First-principles data

| Crystal | Space group | Case | Theory | Remark | Highest phonon wavenumber at q = 0 (without LO–TO splitting) [cm-1] |
|---|---|---|---|---|---|
| ordered CdS0.8Se0.2 | R3m | P = 8 GPa | r²SCAN | without LO-TO splitting | 339 |
| Sn3Ge2Si | I-4m2 | - | PBEsol | without LO-TO splitting | 330 |